| Compound | Symmetry | Case | Method | Remark | Result |
|---|---|---|---|---|---|
| ordered CdSn0.5Si0.5P2 | I-4 | hole self-trapping | r²SCAN | no self-trapped carrier was found | trapping energy 0.00 eV |
| C6H3Cl2OTl | P2_1/c | self-trapped electron polaron | r2SCAN+rVV10 | - | trapping energy 0.36 eV; energy level below the conduction band minimum 1.16 eV; energy cost of the lattice distortion 0.80 eV; hopping activation energy E_a 0.06 eV |
| ordered CuIn0.5Ga0.5TeSe | C2 | self-trapped electron polaron | r2SCAN+rVV10 | no self-trapped carrier was found | trapping energy 0.00 eV |
| Na2S2O3 | P2_1/c | self-trapped electron polaron | r²SCAN | - | trapping energy 2.16 eV; energy level below the conduction band minimum 4.48 eV; energy cost of the lattice distortion 2.32 eV |
| Mg4P6N12S | I-43m | self-trapped hole | r²SCAN | - | trapping energy 0.41 eV; level energy relative to the VBM (E − E_VBM) 1.01 eV; energy cost of the lattice distortion 0.60 eV; hopping activation energy E_a 0.15 eV |
| Mg2Ge3O8 | C2/m | self-trapped electron polaron | r²SCAN | no self-trapped carrier was found | trapping energy 0.00 eV |
| LaSi2P6 | Cmc2_1 | self-trapped electron polaron | r²SCAN | no self-trapped carrier was found | trapping energy 0.00 eV |
| C4H4BrN2NaO3 | C2/c | hole self-trapping | r2SCAN+rVV10 | - | trapping energy 0.91 eV; level energy relative to the VBM (E − E_VBM) 2.27 eV; energy cost of the lattice distortion 1.36 eV |